Computed values

Task: estimate the RPBE on rescaled r2SCAN geometries result for the Cu-O pair (Cu on Ru's site and interstitial O) in Ru (ruthenium) in P63/mmc (supercell: 96 sites, separation: 1.80 Å, shared host neighbors: none, Ru neighbors of O: 3) (remark: not checked against measurements; the interaction reaches far, so further shells and periodic images may matter).
Answer: pair binding energy (positive when binding is favorable) 0.445 eV